- Y3Co2Ni (P4/mmm), (110) surface, 9.4 Å film: DFT-PBEsol WF 3.4 eV